First-principles data

According to DFT-r2SCAN, the (10-10) WRh<sub>3</sub> surface (space group P6<sub>3</sub>/mmc, hexagonal) (2 Rh termination above WRh) has a shift of the outer Rh atoms toward the vacuum, relative to the slab midplane of -0.08 angstrom.